Simulation summary

HSE06 hybrid DFT gives a (001)-oriented β-LiAlH4 surface (5.2 Å film) an electron affinity χ of 1.75 eV. vdW-DF gives the point defect V(In)[0] (site 2 of 5) in In5Al3P7As in R3m, No. 160 (64-atom cell) a largest on-site spin moment of 0.592 μB. r2SCAN+D3(BJ)-ATM predicts that a (010)-oriented ScIn2GaN4 surface in Cm, No. 8 (8.0 Å film) has a work function of 4.45 eV. r2SCAN meta-GGA predicts that a neutral Sb-on-Ga antisite (site 5 of 5) in InGa5AsSb5 in P3m1 (36-atom cell) (remark: doubtful) has a total spin moment ms of the cell of 0.222 μB and a largest on-site spin moment of 0.030 μB. r2SCAN meta-GGA gives a (110)-oriented Ba2Zn surface in I4/mmm, No. 139 (11.5 Å film) a density of states within about 0.2 eV of the Fermi energy of 0.993 states/eV per atom. GGA-PBEsol gives CaYIr2Ga in Imm2, No. 44 a frequency of the lowest Γ-point optical mode (negative values denote imaginary frequencies) of 90.19 cm^-1. MACE-MPA-0 (machine-learned potential) gives a (10-11)-oriented Au4InGa2 surface in R-3m, No. 166 (3.6 Å film) a surface energy of 0.43 J/m². HSE06 hybrid DFT gives Cs2LiSb in Cmcm, No. 63 a density of 3.717 g cm⁻³, a mean distance to the closest neighbouring atom of 3.298 Å, a cell length a of 11.72 Å, a b-axis length of 8.864 Å, a c of 6.786 Å and a mean Cs–neighbor distance (13 nearest neighbors) of 4.182 Å.